Task: estimate the PBEsol ΔSCF on HSE06 geometries result for a Ga atom (bonded to 4 O at 1.81 to 1.91 Å; 3.0 Å from the defect's centre; 2.1 Å into the amorphous In3GaZn2O8 from the interface) at an O vacancy (charge +2; 0.6 Å into the amorphous In3GaZn2O8 from the interface) in a stack of bilayer of a-Al$_{2}$O$_{3}$ on top of a-In$_{3}$GaZn$_{2}$O$_{8}$ (remark: atoms' shifts narrowly missed their lab check; one small model of the interface; includes a wider rearrangement of the stack; atoms move off their sites).
Answer: Ga 2p core-level shift with respect to the mean binding energy in the interior of a-In$_{3}$GaZn$_{2}$O$_{8}$ without the defect 0.42 eV, Ga 2p ΔBE (initial-state part, ref. mean BE inside a-In$_{3}$GaZn$_{2}$O$_{8}$ without the defect) 0.41 eV and final-state contribution to the Ga 2p core-level shift relative to the mean line inside defect-free amorphous In$_{3}$GaZn$_{2}$O$_{8}$ 0.01 eV

Task: estimate the binary-encounter-Bethe (BEB) theory on G0W0 levels//ωB97X-D3(BJ) result for gaseous AlH2(NEt2) (name: (diethylamido)dihydridoaluminium) (remark: not checked against measurements).
Answer: total electron ionization cross section at 10 eV 0.216 Å², total electron ionization cross section at 12 eV 0.740 Å², total electron ionization cross section at 15 eV 2.70 Å², total electron ionization cross section at 20 eV 7.01 Å², total electron ionization cross section at 30 eV 13.0 Å² and total electron ionization cross section at 50 eV 17.5 Å²

Task: estimate the TASK on r2SCAN geometries result for 4H-SiC (P63mc) with a substitutional Mg concentration of 3.0×10²¹/cm³ (6.25% of C lattice sites) (periodic array of neutral dopants, site beside 4 Si (quasi-cubic), at the undoped r2SCAN lattice, site symmetry 1, no spin-orbit coupling) (remark: not checked against measurements; the structure may be peculiar to so small a cell; another form is close in energy, and other methods may prefer it; the conduction band edge is ill-defined).
Answer: dopant-induced shift of the lowest CBM sublevel -0.736 eV, CB-edge spectral weight in the lowest split level 8 %, energy shift on doping of the second-lowest component of the split conduction band minimum -0.159 eV, unfolding weight of the second CBM sublevel in order of increasing energy 24 %, energy shift upon doping of the third-lowest level of the split conduction band minimum -0.047 eV and spectral weight of the third-lowest level of the split bottom of the conduction band 16 %

Task: estimate the LAK on r2SCAN geometries result for an O atom (bonded to 3 In and 1 Ga; 3.69 Å from the defect) at interstitial H (charge -1; as H on metal; nearest metals In at 1.8 Å, Ga at 2.0 Å, Zn at 2.0 Å, Ga at 2.8 Å and Ga at 3.1 Å) in amorphous oxide with a metal composition of In:Ga:Zn = 3:2:1 (remark: such values missed their lab check; a learned potential made the glass; usually not the lowest form at this charge).
Answer: NQCC C_Q for ¹⁷O -2.95 MHz

Q: What does r2SCAN give for the Mn-Mn pair (Mn on Al's site) in RuAl (Pm-3m) (CsCl type structure, 108-site supercell, 5.18 Å apart, on lattice sites 5.17 Å apart, sharing 1 host neighbour, parallel moments)?
A: The excess relaxation volume of the pair over the two separated defects combined is 0.1 Å³, the maximum host-atom displacement is 0.02 Å, the q$_{Bader}$(Mn) is 0.71 e, the closest Mn-Ru contact is 2.57 Å and the offset Δr(Mn) from the lattice site is 0.01 Å.

Q: What does dielectric-dependent r2SCAN hybrid on r2SCAN geometries give for the Ga vacancy at the Ga core of the Lomer edge dislocation in GaAs (F-43m) (Burgers vector 1/2⟨110⟩, line along ⟨110⟩, glide plane (001), core structure: 5/7 ring, one defect per 16.0 Å of line) (remark: the same calculation in r2SCAN missed its lab check in Si; may be much too strong, as the cell's other dislocations add to the shear; includes the potential of a charged line, which depends on the cell; the crystal between the cell's cores is strongly sheared; a neighbour fills the vacancy at the core or in the bulk)?
A: The binding energy to the dislocation, positive if they attract, Fermi level 47% of the way up the gap, charge +3 at the core and -2 in the bulk is 1.13 eV.

Q: What does PBEsol on rescaled r2SCAN geometries give for cleavage fracture along a (001) sheet of B_i defects in tetragonal MoSi$_{2}$ (molybdenum silicide) (No. 139) (C11b structure, 2.44 B per nm² or 1 per 4 primitive cells of the plane, charge-neutral cell, cleaved between atomic planes 1.33 Å apart, Si-terminated on both sides) (remark: not checked against measurements)?
A: The relaxed ΔW$_{sep}$ per B atom (bulk-to-surface E$_{seg}$, negative if embrittling) is -2.36 eV, the relative change in relaxed work of separation with respect to the pure crystal is -17.6 % and the relaxed work of separation W$_{sep}$ (both surfaces combined) is 4.35 J/m2.

Task: estimate the LAK on r2SCAN geometries result for an O atom (bonded to 1 In and 2 Zn; to 2 In and 2 Zn without the defect; 2.64 Å from the defect) at an O vacancy holding one H (charge +1; as H on metal; the missing O was bonded to 3 In and 1 Zn; nearest metals In at 2.1 Å, Zn at 2.4 Å, In at 2.6 Å, In at 2.7 Å and In at 3.0 Å) in amorphous In-Zn oxide (In:Zn = 2:1) (remark: such values missed their lab check; a learned potential made the glass; includes a lasting rearrangement of the glass).
Answer: NQCC C_Q for ¹⁷O 3.20 MHz

Q: What does LAK on r2SCAN geometries give for an O atom (bonded to 1 Ga and 2 Zn; 3.19 Å from the defect) at an O vacancy holding one H (charge +1; as H on metal; the missing O was bonded to 1 Ga and 2 Zn; nearest metals Ga at 1.7 Å, Zn at 2.0 Å, Zn at 2.1 Å, Ga at 3.0 Å and Zn at 3.4 Å) in amorphous Ga-Zn oxide (Ga:Zn = 1:2) (remark: such values missed their lab check; a learned potential made the glass)?
A: The NQCC C_Q for ¹⁷O is -3.27 MHz.

Q: What does rev-vdW-DF2 on r2SCAN+rVV10 geometries give for one Re atom on free-standing monolayer 1H-MoSe2 with a vacancy of one Mo and three of its Se neighbours (cut from the upper face) (remark: the same calculation in r2SCAN+rVV10 missed its lab check)?
A: The E$_{b}$ at the lowest-energy site, relative to the free atom (positive = bound) is 7.79 eV and the most favorable site energy, adatom on the perfect sheet as reference is -6.38 eV.

Q: What does a mean-field microkinetic model on RPBE//rev-vdW-DF2 (worse than guessing on published processes) give for thermal CpCo(CO)2/HCHO ALD of Co on Co(0001) (doses: 10 Pa for 2 s then 100 Pa for 10 s, with 5 s purges) (remark: this model missed its lab check; the model has no sink for the precursor's carbon, so any that stays limits growth; saturation is unsure, as dense layers rebuild the surface; self-limited growth, with solid C favoured)?
A: The net number of Co atoms deposited per unit area per cycle at 400 °C is 0.92 atoms/nm².

Task: estimate the LAK on r2SCAN geometries result for an O atom (bonded to 1 In, 1 Ga and 2 Zn; 2.75 Å from the defect) at an O vacancy holding one H (charge -1; as H on metal; the missing O was bonded to 2 In and 2 Zn; nearest metals Zn at 1.9 Å, In at 2.1 Å, Zn at 2.7 Å, In at 3.0 Å and Ga at 3.2 Å) in amorphous oxide with a metal composition of In:Ga:Zn = 1:1:2 (remark: such values missed their lab check; a learned potential made the glass; metals trap two of the electrons, and in HSE06 such forms are almost never as stable as charge +1).
Answer: NQCC C_Q for ¹⁷O -1.15 MHz

Task: estimate the RPBE result for a 4-atom In cluster on bare RuO2(110) (lowest form found, unreacted with the surface) (remark: the same calculation in r2SCAN+rVV10 missed its lab check; the slab's magnetism may be an artefact).
Answer: island binding energy per atom with respect to well-separated adatoms (> 0 if bound) -0.34 eV and E$_{b}$ = (E$_{slab}$ + n E$_{atom}$ − E$_{cluster}$/slab)/n 2.24 eV

Q: What does DD-PBE0 on HSE06 geometries give for Au incorporated on the Si sublattice in 4H-SiC (4H polytype, charge 0, spin 3/2, on the hexagonal site of Si, about C3v symmetry, nucleus: Au with 4 C at 2.12 to 2.13 Å, part of the defect and with the most spin)?
A: The local spin population from Voronoi analysis is 0.614 electrons.

Task: estimate the HSE06 result for N on B's site next to N on B's site in h-BN (P63/mmc) (at the measured lattice, charge -1, spin 1/2, about C1 symmetry, nucleus: N with 2 B at 1.42 to 1.44 Å and 1 N at 1.46 Å, 4.13 Å from the atom with the most spin) (remark: a lower, rearranged state exists).
Answer: isotropic hyperfine parameter A$_{iso}$ of ¹⁴N 8.67 MHz, dipolar hyperfine coupling T of ¹⁴N (A∥ = A$_{iso}$ + 2T) 0.75 MHz, ¹⁴N quadrupole coupling constant e²qQ/h 4.23 MHz, asymmetry parameter η 0.35, local spin population from Voronoi analysis 0.014 electrons and integrated s spin density inside the atomic PAW sphere 0.003 electrons

Q: What does HISS give for C incorporated on the O sublattice in α-Al$_{2}$O$_{3}$ (No. 167) (net spin moment: 0 μB for charge +6, 1 μB for charge +5, metastable defect configuration for charge +6) (remark: it has rearranged away from the named sites; one charge is never the lowest (negative U); the same atoms are lower as another defect; an unsure charge correction; such values missed their lab check)?
A: The 0 K emission peak width (FWHM) for capture of a CBM electron by the +6 charge state is 0.85 eV.